Computed values

At the DD-RSH-CAM level, Sc at the Al position (Sc_Al) in ordered Ga₀.₈₇₅Al₀.₁₂₅As [#216] (ordered phase of the alloy) shows a distance from the Sc atom to its nearest neighbour, As (charge 0) of 2.58 Å and a displacement of the Sc atom from the lattice site (charge 0) of 0.07 Å.